DFT results

Within DFT-PBEsol, InPt₂Y₂ in No. 127 is found to have a resistivity at 300 K of a square wire 8 nm wide, with spin-orbit coupling of 44.4 μΩ cm.
Within DFT-PBEsol, B₂Ba₃Pt₇ in No. 166 is found to have a resistivity at 300 K of a square wire 8 nm wide, with spin-orbit coupling of 36.2 μΩ cm.
Within DFT-PBEsol, MoS₆Ta₂ in No. 8 is found to have a resistivity at 300 K of a square wire 8 nm wide, with spin-orbit coupling of 84.3 μΩ cm.
BiOSc₂ in No. 129 was studied in DFT-PBEsol, where its resistivity at 300 K of a square wire 8 nm wide, with spin-orbit coupling equals 46.3 μΩ cm.
BiO₂Sc₂ in No. 139 was studied in DFT-PBEsol, where its resistivity at 300 K of a square wire 8 nm wide, with spin-orbit coupling equals 26.9 μΩ cm.
Within DFT-PBEsol, Nb4GeC2 in Cmcm is found to have a resistivity at 300 K of a square wire 8 nm wide, with spin-orbit coupling of 49.7 μΩ cm.
Within DFT-PBEsol, PtTa in No. 123 is found to have a resistivity at 300 K of a square wire 8 nm wide, with spin-orbit coupling of 16.2 μΩ cm.
Within DFT-PBEsol, IrScSi in No. 62 is found to have a resistivity at 300 K of a square wire 8 nm wide, with spin-orbit coupling of 95.8 μΩ cm.